First-principles data

Within vdW-DF-C09, a (101) slab of SrRuZnP [P4/nmm, #129] (slab thickness = 11.1 Å) is found to have a vacuum work function of 3.01 eV.
Within PBEsol, a (001) slab of Rh5Pt2 [I4/mmm, #139] (slab thickness = 13.4 Å) is found to have a vacuum work function of 5.66 eV.
Within r2SCAN, substitutional nitrogen on the sulfur site in a sheet of GeS (11.1% N-doped) (remark: doubtful: a missing or small moment may come from starting with too little spin, or none) is found to have a vacuum work function of 6.06 eV.
Within r²SCAN+SOC, a (001) slab of Mg4CuGa [C2/c, #15] (slab thickness = 9.5 Å) is found to have a vacuum work function of 3.68 eV.